When gaseous MoF5(NCO)⁻ (doublet, anion of: pentafluoro(isocyanato)molybdenum) is calculated with ωB97X-D3(BJ) (remark: a structure keeps a stray imaginary mode), the shortest Mo-F distance (center to ligand) is 1.875 Å, the longest Mo-F distance (center to ligand) is 1.892 Å, the Mo-N distance is 2.025 Å, the smallest F-Mo-F angle is 87 degrees, the largest F-Mo-F angle is 180 degrees and the smallest F-Mo-N angle is 90 degrees.
When gaseous MoF5(NHMe) is calculated with PBE0-D3(BJ), the shortest Mo-F distance (centre to ligand) is 1.834 Å, the longest Mo-F distance (centre to ligand) is 1.846 Å, the Mo-N distance (centre to ligand) is 1.912 Å, the intrinsic atomic orbital charge on the central Mo is 2.19 e and the Bader charge on the central Mo is 3.11 e.
When gaseous MoF3Cl3⁻ (doublet, anion of: trichlorotrifluoromolybdenum) is calculated with ωB97X-D3(BJ), the shortest Mo-F distance (center to ligand) is 1.834 Å, the longest Mo-F distance (center to ligand) is 1.889 Å, the Mo-Cl distance (center to ligand) is 2.343 Å, the smallest Cl-Mo-Cl angle is 91 degrees, the largest Cl-Mo-Cl angle is 178 degrees and the smallest Cl-Mo-F angle is 89 degrees.
When gaseous MoF3Cl2 (name: dichlorotrifluoromolybdenum) is calculated with ωB97X-D3(BJ), the shortest Mo-F distance (center to ligand) is 1.799 Å, the longest Mo-F distance (center to ligand) is 1.871 Å, the shortest Mo-Cl distance (center to ligand) is 2.207 Å, the longest Mo-Cl distance (center to ligand) is 2.278 Å, the Cl-Mo-Cl angle is 93 degrees and the smallest Cl-Mo-F angle is 91 degrees.
When gaseous MoF5(OEt) is calculated with PBE0-D3(BJ), the shortest Mo-F distance (centre to ligand) is 1.834 Å, the longest Mo-F distance (centre to ligand) is 1.853 Å, the Mo-O distance (centre to ligand) is 1.793 Å, the intrinsic atomic orbital charge on the central Mo is 2.25 e and the Bader charge on the central Mo is 3.22 e.